Simulation summary

Compound	Case	Functional	Remark	Result
clean (0001) face of beta-Si3N4	etch step HCl(g) → Cl (on 1 Si) + H (on 1 N) (HCl splitting its H-Cl bond, starting over Si and N), 1.50 nm² cell	r2SCAN+rVV10	the surface is metastable, as it has a lower form	highest occupied level of the slab (before the step, relative to vacuum) -6.21 eV; lowest unoccupied level of the slab (before the step, relative to vacuum) -3.33 eV; change in the cell's outward dipole (with the products adsorbed, from the surface before the step) 0.04 e Å
bare Mo(110) surface	reaction Cl* + AlMe2* → AlMe2Cl (ligand's removal by a reducing agent's fragment; following AlMe2Cl → AlMe2* + Cl*; the grafted Al is bonded to three Mo of the surface), 1.12 nm² cell	r2SCAN+rVV10	-	Al-Cl distance at the transition state (a bond that the reaction forms) 2.39 Å; Al-Mo distance at the transition state (a bond that the reaction breaks, shortest of 3) 2.72 Å; Al-Mo distance at the transition state (a bond that the reaction breaks, longest of 3) 4.11 Å; Cl-Mo distance at the transition state (a bond that the reaction breaks, shortest of 3) 2.52 Å; Cl-Mo distance at the transition state (a bond that the reaction breaks, longest of 3) 3.45 Å; C-Mo distance at the transition state (a bond that the reaction breaks) 2.44 Å